## Al5IrNi2Ru2 (space group P4mm, #99)
PET-OMat-S (machine-learned potential) results
elastic modulus C44: 112.1 GPa
νH: 0.271
isotropic aggregate VP: 6.204 km/s
vt (polycrystal): 3.478 km/s
elastic-constant Debye temperature TD: 490.0 K

## titanium triselenide (TiSe3) (space group Cmcm, #63)
rev-vdW-DF2 results
electronic density of states near the Fermi level (within about 0.2 eV): 0.206 states/eV per atom

## Al4CuIr2 (space group R-3m, #166)
vdW-DF3-opt2 results
remark: doubtful: it includes the strain energy of another functional's geometry
E_f: -0.69 eV per atom

## Ge2TaTi3 (space group I4mm, #107)
DFT (r2SCAN) results
remark: without LO-TO splitting
highest Γ-point phonon frequency: 371 1/cm

## N2Si (space group Pa-3, #205), +2.4% isotropic strain within the (001) plane
PBE0 results
calculated band gap: 7.17 eV

## MgYAu2Zn2 (space group P-3m1)
WC results
electronic density of states near the Fermi level (within about 0.2 eV): 0.449 states/eV per atom

## As3Ga5In2N4 (space group Cm, #8)
DFT-PBEsol results
E_f: -0.13 eV per atom

## rammelsbergite (nickel diarsenide)
DFT (r2SCAN) results
e-ph coupling constant: 0.228
electronic mean free path ℓ at 300 K: 12.29 nm

## CdMgS3Zn (space group R3m, #160), +2% [11-20] uniaxial strain, lateral dimensions fixed
HSE12s results
calculated band gap: 2.90 eV

## In2O8SnTe (space group Cmmm, #65)
SCAN+rVV10 results
orientationally averaged effective hole mass (harmonic average): 1.532 m0

## Sc4Au3In (space group R-3m)
DFT (r2SCAN) results
volume: 20.1 A^3/atom

## h-BN (space group P63/mmc)
r²SCAN0 results
calculated band gap: 6.63 eV
measured: band gap = 6.4 eV (hexagonal, approximate)

## AgInMnTe3 (space group P1, #1), (100)-plane biaxial strain: +3%, cell clamped out of plane
r²SCAN+rVV10 results
highest spin magnetic moment among all atomic sites: 4.533 μ_B

## Al3AsInSb3 (space group R3m, #160)
DFT-PBEsol results
elastic modulus C13: 30.49 GPa
elastic modulus C33: 101.2 GPa
elastic modulus C44: 25.01 GPa
νH: 0.279
Vickers hardness predicted by an empirical model: 4.256 GPa
isotropic aggregate VP: 4.470 km/s

## F6NaRbZn (space group P312, #149)
PET-MAD-S 1.6 (machine-learned potential) results
remark: without LO-TO splitting
highest Γ-point phonon frequency: 480 1/cm

## β-zirconium molybdate, +2% [100] uniaxial strain, lateral dimensions fixed
GW (G₀W₀@r²SCAN) results
calculated band gap: 4.53 eV